Calculated properties

compound  symmetry  case  method  result
Sc2HfInC  No. 123  +1.5% uniaxial deformation along [110]  vdW-DF-cx  DOS near EF (about ±0.2 eV) 0.411 states/eV per atom; total energy per atom referenced to zero strain 2.606 meV per atom; axial stress under uniaxial loading (tensile positive) 3.006 GPa
ScPd2Zn3  No. 191  -  hybrid DFT (HSE06)  DOS near EF (about ±0.2 eV) 0.498 states/eV per atom; G_VRH 45.00 GPa; Hill-averaged Young's modulus 119.4 GPa; single-crystal elastic constant C11 166.4 GPa; single-crystal elastic constant C12 82.97 GPa; single-crystal elastic constant C13 82.07 GPa
SrLaPdIn  No. 216  -  vdW-DF  DOS near EF (about ±0.2 eV) 0.896 states/eV per atom; average vF 3.657 10⁵ m/s
Zr2CSn MAX phase  No. 194  -  DFT (r2SCAN)  DOS near EF (about ±0.2 eV) 0.384 states/eV per atom